DFT results

Calculations on Al2 As3 In1 (P3m1, #156) with r²SCAN yield a mean atomic volume of 24.6 Å3/atom.
Calculations on Al2 As1 Ga1 Sb2 (P3m1, #156) with PBE yield a mean atomic volume of 27.9 Å3/atom.